Computed values

| Crystal | System | Functional | Remark | Result |
|---|---|---|---|---|
| antimony at the coincidence-lattice interface of copper (111) with the nitrogen-terminated (111) face of TiN | 0.66 nm² of interface per solute atom, surface cell ratio 4:3, relative rotation 30°, residual TiN strain -2.4% / -2.4% | GGA-PBEsol | not checked against measurements; an idealized interface, with no sites tried inside the TiN | segregation energy from a substitutional site in bulk Cu (negative if bound) (most stable site) 0.09 eV |
| Cu(111)/double-layer graphene coincidence interface containing P | one solute atom per 0.66 nm², matched at 12:13 surface cells, rotated by 16.1°, graphene strained by -1.5% and -1.5% | r2SCAN+rVV10 | not checked against measurements; an idealized interface, with no sites tried inside the graphene | segregation energy from a substitutional site in bulk Cu (negative if bound) (most stable site) -1.00 eV |
| Sb at the Σ5 (001) twist grain boundary in fcc Cu | 1 solute atom per 0.64 nm² | GGA-PBEsol | the same calculation in r2SCAN missed its lab check | segregation energy from a substitutional site in bulk Cu (negative if bound) (most stable site) -0.72 eV |
| Ca at the coincidence interface of Cu(111) with Ru(0001) | one solute atom per 0.72 nm², matched at 13:12 surface cells, rotated by 16.1°, Ru strained by -2.7% and -2.7% | r²SCAN | not checked against measurements; an idealized interface, with no sites tried inside the Ru | segregation energy from a substitutional site in bulk Cu (negative if bound) (most stable site) -0.54 eV |
| Ta solute at the CSL-matched Cu(111)‖Ti(0001) interface | one impurity atom per 0.66 nm², near-coincidence match of 4:3 surface cells, in-plane rotation 30°, misfit accommodated by straining the titanium -0.6% and -0.6% | r²SCAN | not checked against measurements; an idealized interface, with no sites tried inside the Ti | segregation energy from a substitutional site in bulk Cu (negative if bound) (most stable site) -0.41 eV |
| Bi at the Cu(111)/3C-SiC(111) coincidence interface with Si-terminated SiC | solute occupying the most open Cu site, one per 0.72 nm², surface cells matched 13:9, rotated by 13.9°, SiC strained -1.4% and -1.4% | r²SCAN | not checked against measurements; an idealized interface, with no sites tried inside the SiC | segregation energy from a substitutional site in bulk Cu (negative if bound) 0.01 eV |
| phosphorus at the coherent interface between copper (111) and bilayer hexagonal BN | substituting at the Cu site of greatest compression, areal density one solute per 0.66 nm², 1:1 cell matching, rotation angle 0°, BN in-plane strains of 0.7% and 0.7% | r2SCAN+rVV10 | not checked against measurements; an idealized interface, with no sites tried inside the BN | segregation energy from a substitutional site in bulk Cu (negative if bound) 0.08 eV |
| Ga at the coincidence interface of Cu(111) with bcc Ta(110) | one solute atom per 0.78 nm², matched at 14:10 surface cells, rotated by 10.2°, Ta strained by 3.1% and -2.7% | GGA-PBEsol | not checked against measurements; an idealized interface, with no sites tried inside the Ta | segregation energy from a substitutional site in bulk Cu (negative if bound) (most stable site) -0.14 eV |
| V at the Cu(111)/TaN(0001) coincidence interface with Ta-terminated WC-type TaN | 0.66 nm² of interface per solute atom, surface cell ratio 4:3, relative rotation 30°, residual TaN strain -0.6% / -0.6% | r²SCAN | not checked against measurements; an idealized interface, with no sites tried inside the TaN | segregation energy from a substitutional site in bulk Cu (negative if bound) (most stable site) -0.50 eV |
| Pd at the coincidence-site interface formed by Cu(111) and wurtzite-type AlN(0001) with Al termination | solute occupying the most open Cu site, one per 0.72 nm², surface cells matched 13:9, rotated by 13.9°, AlN strained -2.2% and -2.2% | r²SCAN | not checked against measurements; an idealized interface, with no sites tried inside the AlN | segregation energy from a substitutional site in bulk Cu (negative if bound) -0.40 eV |
| Sn solute at the CSL-matched Cu(111)‖Mo(110) interface | substituting on the most compressed Cu site, solute coverage 1 atom/1.11 nm², coincidence of 10:8 surface cells, twist angle 5.3°, in-plane strain in Mo of 0.3% and -1.7% | r²SCAN | not checked against measurements; an idealized interface, with no sites tried inside the Mo | segregation energy from a substitutional site in bulk Cu (negative if bound) 0.02 eV |
| Ar atom at the Cu/Ta2N coincidence interface with Cu(111) parallel to Ta-terminated trigonal Ta2N(0001) | substituting at the Cu site of greatest compression, areal density one solute per 0.72 nm², 13:9 cell matching, rotation angle 13.9°, Ta2N in-plane strains of -1.2% and -1.2% | r²SCAN | not checked against measurements; an idealized interface, with no sites tried inside the Ta2N | segregation energy from a substitutional site in bulk Cu (negative if bound) 0.19 eV |
| Ru solute at the CSL-matched Cu(111)‖W(110) interface | one impurity atom per 1.11 nm², near-coincidence match of 10:8 surface cells, in-plane rotation 5.3°, misfit accommodated by straining the tungsten -0.3% and -2.3% | GGA-PBEsol | not checked against measurements; an idealized interface, with no sites tried inside the W | segregation energy from a substitutional site in bulk Cu (negative if bound) (most stable site) -0.96 eV |